Simulation summary

Q: What does r²SCAN+D4 give for ClHf2IN2 [No. 164]?
A: The formation enthalpy is -1.91 eV per atom.

Q: What does RPBE give for a (100)-oriented surface of Er2Ga3Rh2Zn [No. 8] (remark: on the first side of (100), nearest to Er and Rh)?
A: The E_ads(dissociated CH4, adjacent fragments, RPBE) is 0.56 eV.

Q: What does r²SCAN give for SrCdAs2O7 [P-1]?
A: The net magnetic moment μ is 0.00 μB/atom.

Q: What does the study of a defect (r²SCAN, against HSE06's band edges) give for the point defect H_{i} in Rb2Re3Se6 [No. 15]?
A: The energy of formation of the defect with the Fermi energy at the gap centre, in the growth limit that favours it is 1.27 eV and the ΔE_form(H_i, q = +1) at the VBM is 0.56 eV.

Q: What does r²SCAN give for a (0001)-oriented surface of Ac2Ag5AuCs [No. 187]?
A: The WF is 1.36 eV.

Q: What does r²SCAN give for Ca2Na2O10Ta3 [No. 139]?
A: The formation enthalpy is -2.97 eV per atom.

Task: estimate the VASP (PBEsol with hybrid band edges) result for GaAs, doped with 10^18.42 cm⁻³ Be, grown at 550 °C with anion share 0.52 and 10^−1 bar of hydrogen, annealed at 550 °C.
Answer: log₁₀ of the hole density in cm⁻³ 18.42, log10 of the compensating charge density in cm⁻³ 13.21 and thermodynamic supersaturation -0.343 eV

Task: estimate the r²SCAN+rVV10 result for Bi4SeSn2Te [No. 160].
Answer: ΔE vs. competing phases 37 meV atom⁻¹ and Fermi-level density of states 0.03 per eV per atom

Q: What does r²SCAN give for CNd2Os2Sn [No. 71]?
A: The formation enthalpy is -0.34 eV per atom.

Task: estimate the HSE06 result for F3La [No. 165].
Answer: computed min. direct gap 9.83 eV
In experiments on it, the band gap is 9.7 eV.

Task: estimate the r²SCAN result for AlPd2Zr [No. 194].
Answer: volume per atom 16.9 Å3/atom

Task: estimate the r²SCAN result for K5N3O10 [No. 44].
Answer: net magnetic moment μ 0.00 μB/atom

Q: What does r²SCAN give for a (103)-oriented surface of GeLaPt [No. 109]?
A: The surface energy per unit area is 1.23 J/m^2.

Task: estimate the a hydrogen-like model (on r²SCAN+rVV10's band mass) result for interstitial H in CdBrCl [Pna21].
Answer: interstitial hydrogen donor depth EC − ED 0.03 eV and ionization energy of the deepest defect level, measured from the nearer band edge 0.03 eV

Task: estimate the DFT code (PBE-D3) result for the SiH2ClI system under study.
Answer: U_latt 56.0 kJ/mol, mole volume 67.6 cm³/mol and ρ 2.85 g cm⁻³

Q: What does r²SCAN give for AlBaPt [No. 198]?
A: The net magnetic moment μ is 0.00 μB/atom.

Task: estimate the HSE06 result for Ca2O4Ti [No. 14].
Answer: computed min. direct gap 3.99 eV

Task: estimate the r²SCAN result for the (010) surface of CrB-type YSi [Cmcm] (remark: on (010), nearest to Si and Y).
Answer: energy of dissociatively adsorbed CH4 with adjacent fragments, using the r²SCAN functional 0.33 eV

Task: estimate the r²SCAN result for Pd2ScY [No. 225].
Answer: formation enthalpy -0.87 eV per atom

Task: estimate the r²SCAN result for NiBe [Pm-3m].
Answer: ρ 6.48 g cm⁻³, ΔE vs. competing phases -81 meV atom⁻¹ and cohesive energy Ec 4.69 eV per atom
Measurements on it find a density of 6.252 g/cm³ (X-ray density).

Task: estimate the PBEsol result for the Ir/GaP(110) interface with an interlayer of 3 atomic layers of AlP.
Answer: midgap state density (log10) 12.90 per eV and cm² and interfacial work of separation 2.25 J/m^2

Q: What does r²SCAN give for KVO3·H2O [No. 4]?
A: The computed band-gap energy is 3.49 eV.

Q: What does r²SCAN+rVV10 give for a (10-10)-oriented surface of IrTh2 [No. 191]?
A: The surface energy per unit area is 1.06 J/m^2.

Q: What does VASP (PBEsol) give for GaAs grown in a hydrogen ambient (10^−1.5 bar, 800 °C, anion share 0.9) with Zn at a doping level of 10^18.3 cm⁻³ and given a post-growth anneal at 625 °C (remark: in holes, at the solubility limit)?
A: The common logarithm of the doping limit per cubic centimetre is 20.73.

Q: What does r²SCAN+rVV10 give for BaCd2Sb2 [No. 164]?
A: The computed band-gap energy is 0.26 eV.

Q: What does HSE06 give for Ca2MgSb2 [Pnma]?
A: The computed min. direct gap is 1.01 eV.

Task: estimate the r²SCAN result for F6KLiSi [No. 186].
Answer: formation enthalpy -3.37 eV per atom

Task: estimate the r²SCAN+rVV10 result for CaCs2F4 [No. 139].
Answer: net magnetic moment μ 0.00 μB/atom

Task: estimate the r²SCAN result for LuMg2 [No. 129] (remark: the magnetic order is undecided).
Answer: net magnetic moment μ 0.10 μB/atom

Task: estimate the r²SCAN result for EuRh6Sb4 [No. 187].
Answer: formation enthalpy -0.62 eV per atom

Task: estimate the PBEsol rigid separation result for the HfN/2.6 nm HfO2/0.4 nm SiO2 gate stack with 2 N in the O layer.
Answer: interfacial work of separation 6.14 J/m^2

Q: What does HSE (33% exact exchange) defect energies in mass action give for SnSe, doped with 10^19 cm⁻³ Na, grown at 450 °C with anion share 1?
A: The log₁₀ of the hole density in cm⁻³ is 19.10, the log10 of the compensating charge density in cm⁻³ is 14.26 and the thermodynamic supersaturation is -0.114 eV.